First-principles data

At the r²SCAN level, Al4CuPt in #166 shows a mean atomic volume of 16.5 Å³ per atom.

According to HSE06, Al3In3P2As4 in #156 has a mean atomic volume of 24.7 Å³ per atom.

According to PET-OMAD-S (machine-learned potential), LuSi2TaO8 in #82 has a mean atomic volume of 9.7 Å³ per atom.

According to optB88-vdW, ordered Mg0.25Hg0.5Zn0.25Te in #160 has a mean atomic volume of 34.0 Å³ per atom.

At the HSE06 level, ordered ScZr0.5Ti0.5Au4 in #139 shows a mean atomic volume of 18.1 Å³ per atom.

At the MACE-MPA-0 (machine-learned potential) level, Cu2SbTe in #187 shows a mean atomic volume of 20.6 Å³ per atom.

According to r²SCAN, Ni4AlAs3 in P-6m2 has a mean atomic volume of 13.9 Å³ per atom.

According to r²SCAN, Pb7Se5Te2 in #166 has a mean atomic volume of 30.9 Å³ per atom.